Simulation summary

tetragonal Ag1 Ca2 In1 Te4 (211) (space group I-42m, #121) by r2SCAN+rVV10 → γ_surf 0.37 J/m^2
Laves phase CsBi2 (space group Fd-3m), (110) surface by r2SCAN+rVV10 → γ_surf 0.36 J/m^2